[r²SCAN] TiV2MoN4 in P3m1, point defect W_Mo, 1 in every 4 substituted: near-Fermi-level density of states (DOS, window half-width ≈ 0.4 eV) = 0.400 states/eV per atom
[PBEsol] Mn2VB4 in P1: near-Fermi-level density of states (DOS, window half-width ≈ 0.4 eV) = 0.598 states/eV per atom, spin polarization around the Fermi energy = 11.21 %, highest spin moment of any atom = 1.554 Bohr magnetons, excess enthalpy over a mechanical mixture of Immm Mn3B4 and Immm V3B4 = 7.106 meV/atom
[SG4] PdNi3GeSi3 in R3, point defect Pt_Pd, 1 in every 4 substituted: near-Fermi-level density of states (DOS, window half-width ≈ 0.4 eV) = 0.401 states/eV per atom
[PBEsol] Re6Fe6Al3Ga in Fmm2: near-Fermi-level density of states (DOS, window half-width ≈ 0.4 eV) = 0.944 states/eV per atom, spin polarization around the Fermi energy = -10.89 %, highest spin moment of any atom = 2.164 Bohr magnetons
[r²SCAN] Mg12PdIn3 in P4/mmm, neutral point defect B_i, 32-atom simulation cell: near-Fermi-level density of states (DOS, window half-width ≈ 0.4 eV) = 0.382 states/eV per atom
[PBEsol] Cs4Cu3NiAs4 in P1: near-Fermi-level density of states (DOS, window half-width ≈ 0.4 eV) = 0.596 states/eV per atom, spin polarization around the Fermi energy = -3.14 %, highest spin moment of any atom = 0.133 Bohr magnetons, excess enthalpy over a mechanical mixture of C2/m CsCuAs and C2/m CsNiAs = 2.469 meV/atom
[SOGGA] RhPd2In4 in I4/mmm, neutral point defect Rh_In, 28-atom simulation cell: near-Fermi-level density of states (DOS, window half-width ≈ 0.4 eV) = 0.472 states/eV per atom
[PBEsol] LaPdGa4 in Cmcm: near-Fermi-level density of states (DOS, window half-width ≈ 0.4 eV) = 0.337 states/eV per atom